r2SCAN on HSE06 geometries predicts that Sc on Hf's site next to a vacancy of O in monoclinic HfO2 (P21/c) (charge 0, spin 1/2, on the O site with 3 Hf at a mean 2.08 Å, about C1 symmetry, nucleus: Hf with 6 O at 2.03 to 2.22 Å, with the most spin) (remark: hardly checked against measurements for such a metal; the orbital term is left out, and may be large; the isotropic part lacks core polarization) has a Hf-177 isotropic HFCC of 179 MHz and an axial part (A∥ − A<sub>iso</sub>)/2 of the ¹⁷⁷Hf hyperfine tensor of 12.8 MHz.